Simulation summary

Y2Cu3Si [Fmmm], neutral Si monovacancy, 36 atoms per supercell
functional: r2SCAN
mean outward shift of the defect site's first shell of neighbours: 0.059 Å
largest shift of a host atom: 0.066 Å